{"compound": "β-lead(IV) oxide", "method": "GGA-PBE", "lattice parameter a [angstrom]": 5.083, "c-axis length [angstrom]": 3.444, "volumetric mass density [g/cm^3]": 8.926, "average nearest-neighbor distance [angstrom]": 2.207, "shortest Pb–X distance (X in the first shell) [angstrom]": 2.207, "longest Pb bond length in the first coordination shell [angstrom]": 2.214, "lab value": "a = 4.941, c = 3.374 Å (plattnerite), density = 9.42 g/cm³ (plattnerite, natural mineral)"}